Computed values

* amorphous GaZnO_x (Ga/Zn = 1/2), O atom (bonded to 3 Ga; 3.03 Å from the defect) at an O vacancy (charge 0; the missing O was bonded to 2 Ga and 1 Zn; nearest metals Zn at 1.5 Å, Ga at 1.9 Å, Ga at 2.4 Å, Zn at 3.2 Å and Zn at 3.4 Å): LAK on r2SCAN geometries (remark: such values missed their lab check; a learned potential made the glass) ¹⁷O C_Q 4.81 MHz
* α-Al2O3 (R-3c, No. 167), Be(Al), charge +1, spin 1, about C1 symmetry, nucleus: Al with 6 O at 1.82 to 1.98 Å, 1.89 Å from the atom with the most spin: HSE06 (remark: the isotropic part lacks core polarization) aluminum-27 A-tensor principal value closest to zero -10.6 MHz, intermediate-magnitude principal component of A(²⁷Al) -12.4 MHz, principal ²⁷Al hyperfine coupling of largest magnitude -12.7 MHz
* gaseous Si(OMe)3(dmae), name: (2-dimethylaminoethoxy)trimethoxysilane: ωB97M-V//ωB97X-D3(BJ) energy change on structural relaxation of the cation after vertical ionization -0.87 eV
* amorphous In-Ga oxide (In:Ga = 1:5), O atom (neighbours Ga at 1.81 Å (which has 4 O), Ga at 2.01 Å (6 O), In at 2.22 Å (3 O); 3.68 Å from the defect) at an O vacancy holding one H (charge -1; as H on metal; the missing O was bonded to 1 In and 2 Ga; nearest metals Ga at 1.6 Å, Ga at 2.0 Å, In at 2.2 Å, Ga at 3.3 Å and Ga at 3.3 Å): r2SCAN ΔSCF (remark: not checked against measurements; a learned potential made the glass; metals trap two of the electrons, and in HSE06 such forms are almost never as stable as charge +1; without the cell's charged background, about 0.2 eV higher per unit of positive charge) XPS chemical shift ΔEb of the O 1s level relative to its mean in the defect-free film -0.74 eV
* the gas-phase dissociative ionization e⁻ + PMe2(OtBu) → PMe2 + OtBu⁺ (rearranged) + 2 e⁻: CCSD(T)//ωB97X-D3(BJ) (remark: not checked against measurements) thermochemical threshold Eth(0 K) 9.66 eV
* atomic nickel adsorbed on suspended monolayer 2H-MoS2 subjected to 4% equibiaxial tension: HSE06 (remark: not checked against measurements) binding energy of the free neutral atom to the sheet (positive if bound) 2.04 eV
* alpha-TeO2 (P41212, No. 92), Pt(Te): r2SCAN with HSE06 band edges no-phonon line energy for electron trapping by the defect in charge state -1 2.35 eV, Franck–Condon relaxation energy on electron trapping by the -1 charge state 1.16 eV, mean phonon energy ħω for electron capture at q = -1 48 meV, lower bound on the electron–phonon coupling strength (Huang–Rhys S) for electron capture at defect charge -1 24.0, classical barrier for nonradiative electron capture in the -1 charge state 0.31 eV, FWHM at room temperature of the luminescence from electron capture by a centre of charge -1 0.65 eV
* the reaction CH3OH* → CH3O* + H* on Ru(10-15) precovered with 8.9 CO per nm², 1.35 nm² cell: rev-vdW-DF2 (remark: not checked against measurements; the layer rearranges into a higher form than its reference, and a lower one may exist; the search may have missed a lower arrangement of the layer) surface reaction energy ΔE, each adsorbate in its own cell -0.36 eV
* alpha-quartz SiO2, (Ga(Si) + Mg(Si)) complex, charge 0, spin 1/2, about C1 symmetry, nucleus: Mg with 4 O at 1.83 to 2.27 Å, part of the defect, 2.13 Å from the atom with the most spin: HSE06 (remark: the isotropic part lacks core polarization) isotropic part of the ²⁵Mg hyperfine tensor 1.80 MHz, anisotropic ²⁵Mg hyperfine coupling constant b (A∥ = a + 2b) -0.25 MHz
* amorphous InZnO_x (In/Zn = 2/1), O atom (bonded to 3 In and 1 Zn; 3.34 Å from the defect) at interstitial H (charge -1; as a hydroxyl; nearest metals Zn at 2.4 Å, In at 2.5 Å, Zn at 2.6 Å, In at 2.8 Å and In at 3.1 Å): LAK on r2SCAN geometries (remark: such values missed their lab check; a learned potential made the glass; metals trap two of the electrons, and in HSE06 such forms are almost never as stable as charge +1; includes a lasting rearrangement of the glass) ¹⁷O C_Q -1.99 MHz
* AsH3 adsorbed on hydroxylated monoclinic HfO2(-111), with 2.3 terminal OH, 2.3 bridging OH and 2.3 H2O per nm², coverage 0.76 per nm², intact: RPBE-D3//r2SCAN+rVV10 (remark: not checked against measurements) Ead (negative values indicate attraction to the surface) -0.45 eV
* bare InP (110) surface, reaction As(CH3)3(g) → As(CH3)2* + CH3* (dissociative adsorption; As(CH3)2 goes to the P atom and CH3 to the In atom) at two bonded surface atoms (bare In and bare P), lateral cell size 1.47 nm²: r2SCAN+rVV10 ZPE correction to the activation energy relative to the adsorbed state -0.10 eV, ZPE correction to the TS energy (relative to separated reactants) -0.05 eV, ZPE(adsorbed pre-reaction complex) − ZPE(separated reactants) 0.05 eV, ZPE correction to ΔEr, separated reactants → product -0.01 eV
* In2O3 in the amorphous state, O atom (bonded to 3 In; to 4 In without the defect; 3.10 Å from the defect) at interstitial H (charge -1; as H on metal; nearest metals In at 2.0 Å, In at 2.1 Å, In at 2.4 Å, In at 2.8 Å and In at 3.3 Å): HSE06 on r2SCAN geometries (remark: such values missed their lab check; a learned potential made the glass; usually not the lowest form at this charge) ¹⁷O C_Q 5.20 MHz
* abstraction B(CH3)3(g) + NH2(g) → B(CH2)(CH3)2(g) + NH3(g): ωB97X-D3(BJ) length of the first reactant's carbon–hydrogen bond undergoing reaction 1.11 Å, MBO of the reacting C–H bond in reactant 1 0.91, Hirshfeld atomic charge of the carbon at the reaction centre in the first reactant -0.22 e
* ordered Hf0.5Zr0.5O2 (Pc, No. 7), (W(Hf) + H(i)) complex, spin magnetic moments of 1 and 2 μB in charge states 0 and -1, respectively, metastable in charge state 0: DD-r2SCAN (remark: the host also self-traps holes; such values missed their lab check) photon energy of vertical emission on hole capture at charge -1, if radiative 3.09 eV, vertical hole photoionization energy of the defect in charge state 0 5.36 eV
* amorphous silicon oxycarbide with 9% C and no H (modelled as Si42C10O64), one NO molecule, at one cell's bottleneck, in a ring of 8 Si, 1 C and 7 O atoms, centred 2.29 Å from the nearest atom of the undisturbed glass, closest contact O to O 2.50 Å: PBE0-D3(BJ) on r2SCAN+rVV10 geometries (remark: not checked against measurements; the glass is a bond-switching model; the search can miss sites where the gas takes an electron or reacts; the barrier is only a lower bound for its path) energy barrier for permeation from the gas phase to the highest saddle point on the most favourable path through the glass 0.55 eV, activation energy for diffusion, from the most stable site to the top of the easiest path through the glass 0.88 eV
* bare InAs(110), reaction Si2Cl6 → SiCl3* + SiCl3* (dissociative adsorption; SiCl3 = trichlorosilyl), 1.57 nm² cell: rev-vdW-DF2//r2SCAN+rVV10 (remark: not checked against measurements) reactant adsorption energy (negative if bound) -0.69 eV, overall reaction energy, from the separated reactants to the product -1.20 eV
* ligand substitution in water (C3H2O4²⁻ + [V(H2O)6]³⁺ ⇌ [V(C3H2O4)(H2O)4]⁺ + 2 H2O), ligand, in any protonation state: malonate: ωB97M-V/SMD//B3LYP-D4 with 12 explicit outer waters (remark: this method missed its lab check; the method's mean absolute error on like measurements is 2.5 log units) log K for binding at 25 °C 8.8, standard free energy of reaction (ΔG°_r, 25 °C) -50.2 kJ/mol
* gas-phase reaction Al(CH3CH(CH3)O)(CH3)2 + SiF(OSiH3)3 → Al(CH3CH(CH3)O)(CH3)F + Si(CH3)(OSiH3)3, second reactant: a molecular model of a fluoride; surface modeled: silica: transition-state theory with Eckart tunneling on PBE0-D3(BJ)//ωB97X-D3(BJ) (remark: not checked against measurements; a lower saddle may exist) log10 of the high-pressure-limit rate constant (cm³ molecule⁻¹ s⁻¹) at 100 °C -25.1, log10 of the high-pressure-limit rate constant (cm³ molecule⁻¹ s⁻¹) at 200 °C -23.6, log10 of the high-pressure-limit rate constant (cm³ molecule⁻¹ s⁻¹) at 300 °C -22.6, log10 of the high-pressure-limit rate constant (cm³ molecule⁻¹ s⁻¹) at 400 °C -21.8
* beta-Ga2O3, (Zr(Ga) + O(i)) complex, charge +1, on the Ga site with 6 O at 1.94 to 2.07 Å and the O site with 3 Ga at 1.84 to 1.94 Å, atom: Ga with 5 O at 1.82 to 2.05 Å, 2.1 Å from the defect: PBEsol ΔSCF on r2SCAN geometries (remark: such values missed their lab check, which had only other elements) Ga 2p XPS chemical shift vs. the equivalent site in the defect-free crystal 0.71 eV, Ga 2p core-level binding energy shift relative to the average over Ga sites in the perfect crystal 0.78 eV
* wurtzite GaN (P63mc), Mn on Ga's site next to S on N's site, charge 0, spin 5/2, about Cs symmetry, nucleus: Ga with 4 N at 1.91 to 1.96 Å, 3.02 Å from the atom with the most spin, mean of 2 alike: DD-PBE0 on HSE06 geometries (remark: the isotropic part lacks core polarization) ⁶⁹Ga isotropic hyperfine coupling 6.90 MHz, axial hyperfine coupling constant b of ⁶⁹Ga (with A∥ = a + 2b) 0.61 MHz
* product complex for the gas-phase ligand-exchange reaction PtF6 + BCl3 → PtClF5 + BCl2F, total spin 1: ωB97X-D3(BJ) ΔS with respect to the free reactants at 298 K and 1 bar -137.2 J/(mol K), F–B distance for the extra bond between the two reactants 1.48 Å, F–B Mayer BO (additional inter-reactant bond) 0.75, F–Cl distance for the extra bond between the two reactants 4.14 Å, F–Cl Mayer BO (additional inter-reactant bond) 0.13, sum of Hirshfeld charges on the atoms of the first reactant -0.21 e
* Ti(CH3NCH2)(N(CH3)2)Cl2 adsorbate on Si–Ti-terminated Ti5Si3(0001): rev-vdW-DF2 (remark: the program warned about an electronic state; some starts fell apart, so it may be short-lived) smallest bond length between Ti of the adsorbate and Si of the surface 2.72 Å, shortest Ti_ads–Ti_surf distance 3.10 Å, smallest bond length between C of the adsorbate and Ti of the surface 2.27 Å, smallest bond length between N of the adsorbate and Ti of the surface 2.04 Å, smallest bond length between Cl of the adsorbate and Ti of the surface 2.40 Å, longest titanium-nitrogen bond length in the adsorbate 2.19 Å
* VSi2 (P6222, No. 180), freestanding nanowire (growth direction [2-1-10], diameter 0.97 nm), 27 atoms/cell, cell formula V9Si18: PBEsol on rescaled r2SCAN geometries (remark: not checked against measurements; partly reconstructed from the ideal cut) energy per atom relative to the bulk crystal at 0 K 0.790 eV per atom, surface excess energy based on nominal area at 0 K 2.47 J/m²
* TaCl5 adsorbed on Al-terminated Al3Ta(110) precovered with 4.3 I per nm², 1.4 nm² cell: RPBE//rev-vdW-DF2 (remark: the same calculation in rev-vdW-DF2 missed its lab check on clean surfaces; it binds differently on the clean surface) weakening of adsorption relative to the clean surface (positive if weaker) 1.71 eV
* Ir(111) surface with a 1/4 ML (2×2) oxygen overlayer in fcc hollow sites, Ir atom (bonded to 9 C) of intact adsorbed (1,5-cyclooctadiene)(ethylcyclopentadienyl)iridium, coverage = 0.98/nm2: PBEsol ΔSCF on r2SCAN+rVV10 geometries (remark: not checked against measurements; less sure for a transition metal in a compound) core-level Ir 4f7/2 binding-energy shift (relative to Ir bonded to 9 C in gaseous Ir(EtCp)(cod), after adding the adsorbate-free surface's work function) 0.75 eV
* Si-O bond breaking by H3PO4(aq) in SiO2 modeled as a SiF3-OSiF3 cluster, 1 M etchant, 3 more waters treated explicitly, associative channel, distinct from the lowest-lying path found: ωB97M-V/C-PCM//B3LYP-D4 (remark: this method missed its lab check) effective activation Gibbs energy at 25 °C (maximum rise above the lowest preceding minimum, reactants included) 51.3 kJ/mol
* In-Ga-Zn oxide (amorphous, 10:1:1 metal atomic ratio), Ga atom (with a share of the trapped electrons; neighbours O at 1.89, 1.94, 1.98 and 2.06 Å; nearest metal In at 2.71 Å; 2.72 Å from the defect) at an O vacancy holding one H (charge -1; as H on metal; the missing O was bonded to 4 In; nearest metals In at 2.0 Å, In at 2.5 Å, In at 2.5 Å, Ga at 2.7 Å and In at 3.2 Å): r2SCAN ΔSCF (remark: not checked against measurements; a learned potential made the glass; it may ionize in a larger cell; metals trap two of the electrons, and in HSE06 such forms are almost never as stable as charge +1; includes a lasting rearrangement of the glass; without the cell's charged background, about 0.2 eV higher per unit of positive charge) XPS chemical shift ΔEb of the Ga 2p level relative to its mean in the defect-free film -0.38 eV
* Mo(N(CH3)2)4* → Mo(CH3NCH2)(N(CH3)2)3* + H* on Al-precovered Mo(321) (5.4 Al/nm²), lateral cell area: 1.67 nm²: optB88-vdW//rev-vdW-DF2 (remark: the same calculation in rev-vdW-DF2 missed its lab check on clean surfaces' barriers) Ea from the adsorbed reactant 0.27 eV, transition-state energy relative to the gas-phase reactant -2.48 eV
* regular Al–O bond near the Al2O3/As-terminated In0.5Ga0.5As(001) interface, 1.0 Å into the amorphous Al2O3 from interface 1, the upper As-terminated (001) face of In0.5Ga0.5As against Al2O3, total charge 0, reaction: Al-O + HCl → Al-Cl + H-O: r2SCAN+rVV10 (remark: one path at one site in one model; the bonds that change differ from those named; an end point may not be fully relaxed; more than one step, with one saddle converged; the path dips below its start; not checked against measurements) activation energy of the forward reaction 1.21 eV
* TS for inward diffusion of B at Si-terminated ZrSi2(021), axes c < a < b, 1.6 B atoms/nm², between its most stable site on the surface and that up to 2.58 Å deep: rev-vdW-DF2 (remark: the saddle leads to a state with a displaced host atom) vibrational wavenumber of B in the frozen host (lower of two modes normal to the path) 343 cm⁻¹, higher frequency of the two B modes orthogonal to the reaction coordinate in a rigid host 382 cm⁻¹
* the aqueous cleavage of the Nb-N bond of NbO(OH)2-NHNbO(OH)2 (a cluster model of the oxidised surface of a nitride of Nb) by HF with H3O⁺, 3 further explicit waters, etchant at 1 mol/L, its parts already together, a path on which the metal first binds the new group: LC-ωPBE-D3(BJ)/SMD//B3LYP-D4 (remark: this method missed its lab check; includes the metal's uptake of water; the metal may hold too few waters; forms with a further bridge, which can be much lower, were left out) Gibbs free energy of association of the separated reactants into the reactant complex at 25 °C -89.7 kJ/mol, Gibbs free energy of the first transition state (Nb-F bond formation and H transfer) relative to the separated reactants at 25 °C -79.3 kJ/mol, relative free energy of TS2 at 25 °C (Nb-N cleavage, separated reactants taken as zero) -101.7 kJ/mol